Calculated properties

LaPd3RhHg (R3m) by MACE-MPA-0 (machine-learned potential) => cell volume per atom 19.0 Å³/atom
RhPd3 (Pm-3m), neutral Rh vacancy, 32-atom supercell by r2SCAN => D(E) averaged from about 0.4 eV below to about 0.4 eV above EF 1.661 states/eV per atom
trigonal silver fulminate (AgNCO) (R-3), Zn substituting for Ag, 1 in 6 by r2SCAN => c lattice constant 5.681 Å, ⟨dNN⟩ (dopant site, 2-fold coordination) 2.053 Å, relative variation of the volume per atom -1.991 %
CaO2 (C2/c), Sr substituting for Ca, 1 in 18 by r2SCANh => calculated largest energy gap near the Fermi level 4.777 eV, calculated occupied-unoccupied gap 4.777 eV